| Formula | System | Method | Remark | Energy relative to the AcB CbA stacking [meV per unit cell] | d$_{int}$ (distance between the layers' facing atomic planes) [Å] |
|---|---|---|---|---|---|
| a bilayer of SnSSe (S-Sn-Se from the bottom) on SnSSe (Se-Sn-S from the bottom) in AcB AcB stacking | sites lettered from the bottom, anions in capitals | optB86b-vdW | not checked against measurements; sensitive to the choice of valence shells | -25.62 | 2.823 |
| bilayer of HfSSe (S-Hf-Se from the bottom) on HfSSe (Se-Hf-S from the bottom) midway between AcB CbA and AcB AcB stacking | atomic planes listed from the bottom, A/B/C for anions and a/b/c for cations | LDA | not checked against measurements | -5.33 | 2.986 |